Calculated properties

With r²SCAN with half a core hole, we obtain for an O atom (neighbours In at 2.09 Å (which has 4 O), In at 2.16 Å (6 O), In at 2.17 Å (6 O), In at 2.39 Å (6 O)) in amorphous InGaZnO<sub>4</sub> quenched at 3 K/ps (defect-free, quenched sample 3, 1 eV broadening, energy scale calibrated to ZnO's measured peak) (remark: such values missed their lab check; a learned potential made the glass) an E<sub>onset</sub> (O K-edge, σ = 0.25 Mb) of 531.44 eV, a centre of gravity of the oxygen K-edge X-ray absorption spectrum over 528–548 eV of 538.52 eV, a 1st peak energy in O K-XANES (of 3 peaks) of 534.1 eV, an O K-edge absorption peak energy (2nd of 3 peaks) of 538.8 eV and an energy position of peak 3 of 3 in the O K-edge absorption spectrum of 544.6 eV. Calculations on MoO2Cl2 adsorbed on a full inhibitor layer of bis(dimethylamino)dimethylsilane (bound by SiMe2(NMe2)2 + 2 H* → SiC4H13N* + C2H7N; 2.0 per nm²) on amorphous WO<sub>3</sub>, OH coverage 4.1 nm⁻² (native WOx model) (1.46 nm² cell) with transition-state theory on rev-vdW-DF2//r²SCAN+rVV10 (remark: not checked against measurements; one patch of a glass that a learned potential made; other bonds change too; with estimated vibrations) yield an activation energy for molecular desorption from the Arrhenius equation at 400 °C of 0.69 eV, a log10 k<sub>des</sub> (k<sub>des</sub> in s⁻¹) for desorption of the intact molecule at 250 °C of 11.1 and a log10 k<sub>des</sub> (k<sub>des</sub> in s⁻¹) for desorption of the intact molecule at 400 °C of 12.6. Calculations on the reaction Si-H* + HfCl4 → Si-Cl* + HfHCl3 (ligand's swap with surface hydrogen) on H-terminated Si(100)-(2×1) with one H per dimer atom (1.18 nm² cell) with transition-state theory on ωB97M-V//r²SCAN+rVV10 (remark: not checked against measurements; the products lie above the transition state) yield a log10 of the reaction rate per free site in s⁻¹ from the gas at 1 Torr and 100 °C of -9.3, a log10 of the reaction rate per free site in s⁻¹ from the gas at 1 Torr and 200 °C of -7.2, a log10 of the reaction rate per free site in s⁻¹ from the gas at 1 Torr and 300 °C of -5.8, a log10 of the reaction rate per free site in s⁻¹ from the gas at 1 Torr and 400 °C of -4.8, a common logarithm of the rate constant in s⁻¹ for the adsorbed reactant to cross the barrier at 100 °C of -4.3 and a common logarithm of the rate constant in s⁻¹ for the adsorbed reactant to cross the barrier at 200 °C of -0.9. Calculations on gaseous CH2CN (name: cyanomethyl radical) with ωB97X-D3(BJ) yield an internuclear distance of the C–H bond of 1.081 Å, an internuclear separation R(C–C) of 1.386 Å and an internuclear distance of the C–N bond of 1.163 Å. With HSE06 on r²SCAN geometries, we obtain for an O atom (bonded to 2 Ga and 1 Zn at 1.79 to 2.11 Å) in amorphous multicomponent oxide with In, Ga and Zn cations in a mole ratio of 1:1:2 (defect-free, quenched sample 6) (remark: such values missed their lab check; a learned potential made the glass) a C_Q(¹⁷O) of -6.46 MHz. With ωB97M-V//ωB97X-D3(BJ), we obtain for the reactant complex of the gas-phase ligand exchange MoO2Cl2 + Al(N(CH3)2)3 → MoO2(N(CH3)2)Cl + Al(N(CH3)2)2Cl (singlet) (remark: not checked against measurements) a ΔH(298 K) relative to separated reactants of -128.8 kJ mol⁻¹. Calculations on the gas-phase reaction dmbd → CH3C(CH2)CCH2 + CH3 (dmbd: 2,3-dimethylbutadiene) with PBE0-D3(BJ) yield a Δ<sub>r</sub>H(298 K) of 370.2 kJ mol⁻¹ and a reaction entropy change, ΔS<sub>r</sub>, at 298 K and 1 bar of 194 J/(mol K). With rev-vdW-DF2//r²SCAN+rVV10, we obtain for the removal of one surface atom as Al(g) on S adsorbed on clean Al(110), coverage 4.4 nm⁻² (0.90 nm² cell) (remark: not checked against measurements; a rebuilt layer, which a real surface needn't reach; an upper bound) a lowest removal energy found among the sites, with any ligands supplied by the surface of 3.05 eV.